{"compound": "monoclinic Sr3Th2NpN6", "space_group": "C2/m, #12", "method": "DFT-r2SCAN", "formation energy [eV per atom]": -1.48}
{"compound": "NiIrSb", "space_group": "P4/nmm", "method": "DFT-r2SCAN", "formation energy [eV per atom]": 0.03}
{"compound": "Fe2NiRh5", "space_group": "I4/mmm", "method": "DFT-r2SCAN", "formation energy [eV per atom]": -0.08}
{"compound": "BaCuCm2O5", "space_group": "P4/mbm", "method": "DFT-r2SCAN", "formation energy [eV per atom]": -2.79}
{"compound": "rhombohedral Ca2Mg7", "space_group": "R-3m, #166", "method": "DFT-r2SCAN", "formation energy [eV per atom]": -0.06}
{"compound": "Ce2CrIrP2O2", "space_group": "P-4m2", "method": "DFT-r2SCAN", "formation energy [eV per atom]": -2.16}
{"compound": "monoclinic VOF2", "space_group": "Cc, #9", "method": "r²SCAN+U", "formation energy [eV per atom]": -2.86}
{"compound": "orthorhombic SrLaSi3", "space_group": "Cmcm, #63", "method": "DFT-r2SCAN", "formation energy [eV per atom]": -0.62}